{"formula": "ordered Mg0.25Hg0.75Te", "sg": "Cm, monoclinic", "xc": "r2SCAN", "remark": "doubtful: it includes the strain energy of another functional's geometry", "formation energy from the elements [eV per atom]": -0.4}
{"formula": "Ba4La2Fe6O13", "sg": "Fmmm", "xc": "PBE+U", "largest single-site spin moment (m_max) [μB]": 3.650}
{"formula": "TiMo2ReS8", "sg": "Imm2, orthorhombic", "case": "+1% uniaxial deformation along [100]", "xc": "PBE+D3(BJ)", "DOS within ~0.4 eV of E_F [states/eV per atom]": 0.185, "strain energy per atom [meV atom⁻¹]": 0.977, "uniaxial tensile stress (negative in compression) [GPa]": 1.978}
{"formula": "LiGaO2", "sg": "P4_12_12, tetragonal", "xc": "PBEsol", "calculated density [g cm⁻³]": 4.022, "mean nearest-neighbour distance [angstrom]": 1.863, "lattice parameter a [angstrom]": 5.301, "lattice constant c [angstrom]": 6.386, "mean distance between the gallium site and the 4 closest atoms [angstrom]": 1.852, "measured": "LiGaO2 (orthorhombic, class 2mm, Pna21): density = 4.19 g/cm³"}
{"formula": "RuCo2NiSi8", "sg": "Cm, monoclinic", "xc": "MACE-MPA-0 (machine-learned potential)", "G_Hill [GPa]": 37.09, "Hill Young's modulus E_H [GPa]": 103.8, "Poisson's ratio from the Hill-averaged bulk and shear moduli": 0.399, "aggregate compressional wave velocity V_P [km s⁻¹]": 6.582, "polycrystalline shear wave velocity [km s⁻¹]": 2.695, "Debye temperature derived from elastic moduli [K]": 380.3}
{"formula": "InGaP2", "sg": "P3m1", "xc": "PBE", "Debye temperature derived from elastic moduli [K]": 340.3}
{"formula": "CsTi2CP", "sg": "P4mm, tetragonal", "xc": "PBEsol", "formation energy from the elements [eV per atom]": -0.4}
{"formula": "Na4GeO3", "sg": "Cc", "xc": "LDA", "directionally averaged hole effective mass (harmonic mean) [m0]": 1.726}
{"formula": "Ti4CN3", "sg": "Cmmm", "case": "+2% biaxial strain in the (001) plane", "xc": "GFN1-xTB (tight binding)", "strain energy per atom [meV atom⁻¹]": 10.33, "mean in-plane stress σ_∥ (positive = tensile) [GPa]": 8.061}
{"formula": "cubic double perovskite Ba2ZnWO6", "case": "+2.4% uniaxial deformation along [110]", "xc": "PBEsol", "static dielectric constant ε_0": 36, "measured": "unstrained Ba2ZnWO6 (Fm-3m): static permittivity = 28.1 (ceramic, at 8 GHz, sintered at 1340 C)"}
{"formula": "Cd2Zn3O5", "sg": "R3m", "xc": "PBE", "lattice parameter a [angstrom]": 3.391, "lattice constant c [angstrom]": 42.58, "calculated density [g cm⁻³]": 5.887, "mean nearest-neighbour distance [angstrom]": 2.033, "minimum first-shell distance around O [angstrom]": 1.967, "largest O–ligand distance in the first coordination shell [angstrom]": 2.229}
{"formula": "GaSb", "sg": "P6_3mc, hexagonal", "case": "lattice parameters set to InSb values", "xc": "PET-OMat-S+D3(BJ) (machine-learned potential)", "frequency of the lowest Γ-point optical mode (negative values denote imaginary frequencies) [cm^-1]": 46.03}
{"formula": "VSiC2", "sg": "P3m1, trigonal", "xc": "PET-MAD-S 1.6 (machine-learned potential)", "formation energy from the elements [eV per atom]": -0.1}
{"formula": "CdMnSe2", "sg": "Cm, monoclinic", "case": "+0.75% uniaxial deformation along [001]", "xc": "PBE0", "largest single-site spin moment (m_max) [μB]": 4.332}
{"formula": "CuAuSn8", "sg": "C222, orthorhombic", "xc": "PBEsol", "volume [Å³ per atom]": 26}
{"formula": "PtPdSi2", "sg": "Pmc2_1, orthorhombic", "case": "under biaxial strain of +3.6% in the (010) plane", "xc": "PBE", "DOS within ~0.2 eV of E_F [states/eV per atom]": 0.255, "strain energy per atom [meV atom⁻¹]": 25.57, "mean in-plane stress σ_∥ (positive = tensile) [GPa]": 7.113}
{"formula": "YSbS3", "case": "nanosheet", "xc": "AM05", "electron affinity (EA) [eV]": 4.2}
{"formula": "CrSeO4", "sg": "C2/c, monoclinic", "xc": "PBEsol", "calculated bandgap [eV]": 0.5}
{"formula": "TiSiO4", "sg": "I4_1md, tetragonal", "case": "(100) in-plane biaxial strain of +1.5%, no out-of-plane cell relaxation", "xc": "rigid-ion Morse (force field)", "strain energy per atom [meV atom⁻¹]": 8.417, "mean in-plane stress σ_∥ (positive = tensile) [GPa]": 9.186}
{"formula": "LaTiAl4", "sg": "P6/mmm, hexagonal", "case": "+1.5% uniaxial deformation along [11-20]", "xc": "PET-MAD-S 1.6 (machine-learned potential)", "remark": "without LO-TO splitting", "highest optical phonon frequency at Γ [cm^-1]": 362}
{"formula": "In2Ga5N7", "sg": "I-4m2, tetragonal", "xc": "SevenNet-0+D3(BJ) (machine-learned potential)", "G_Hill [GPa]": 71.64, "Hill Young's modulus E_H [GPa]": 187.7, "elastic stiffness coefficient c11 [GPa]": 284.6, "elastic stiffness coefficient c12 [GPa]": 66.24, "elastic stiffness coefficient c13 [GPa]": 138.3, "elastic stiffness coefficient c33 [GPa]": 229.1}
{"formula": "In4Ga4P5As3", "sg": "Cm, monoclinic", "xc": "PBE", "formation energy from the elements [eV per atom]": -0.3}
{"formula": "ZrGeSiO6", "sg": "P2", "case": "on the lattice of TiGeSiO6", "xc": "PBEsol", "electron effective mass m* [m0]": 0.61}
{"formula": "Rh3Si2", "sg": "P-3m1, trigonal", "case": "under biaxial strain of -2% in the (0001) plane", "xc": "r2SCAN", "volume [Å³ per atom]": 14}
{"formula": "Sr2CdCr2O7", "sg": "C2/c", "xc": "PBE+U", "calculated E_CBM − E_VBM over the mesh k-points only (may exceed the true E_g, taken as 0 if below 0.1 eV) [eV]": 1.77}
{"formula": "BiScSeTe2", "case": "nanosheet, +4.8% uniaxial strain along the shortest lattice vector, other dimensions fixed", "xc": "HSEsol", "VBM depth below vacuum [eV]": 6.0}
{"formula": "In2AlP2As", "sg": "Cm, monoclinic", "case": "+2% axial strain along [010] at fixed cross-section", "xc": "PBEsol", "frequency of the lowest Γ-point optical mode (negative values denote imaginary frequencies) [cm^-1]": 60.80}
{"formula": "In2PSb", "sg": "R3m", "xc": "PBEsol+D3", "calculated bandgap [eV]": 0.0}
{"formula": "FeCo3Ni", "sg": "Cm", "case": "-2.25% biaxial strain in the (001) plane", "xc": "EAM (force field)", "strain energy per atom [meV atom⁻¹]": 7.476, "mean in-plane stress σ_∥ (positive = tensile) [GPa]": -5.118}
{"formula": "Zr2Ga6C", "sg": "Fm-3m", "xc": "PET-OMat-S (machine-learned potential)", "volume [Å³ per atom]": 17}
{"formula": "Al4PAs2Sb", "sg": "Pmm2, orthorhombic", "case": "+1% uniaxial deformation along [001]", "xc": "MACE-MPA-0 (machine-learned potential)", "volume [Å³ per atom]": 24}
{"formula": "NbMoS3Se", "case": "nanosheet, ε_biax = +0.5% in plane", "xc": "PW91", "DOS within ~0.2 eV of E_F [states/eV per atom]": 0.562}